Computed values

According to r²SCAN+rVV10, a neutral Te atom on Si's site in clean antimony-terminated silicon (001) surface, 2×1 (A = 2.36 nm² per surface cell) has a d<sub>mean</sub> of the Te–host bonds, Te in the 2nd atomic layer of 2.83 Å, an average Te–host bond length, third atomic layer, between dimer rows of 2.70 Å, a mean nearest-neighbour Te–host distance in the fourth atomic layer, below a dimer row of 2.66 Å, a mean Te-host bond distance (Te in the 6th atomic layer) of 2.67 Å and a mean host–Te bond length for substitutional Te in the ninth atomic layer of 2.67 Å.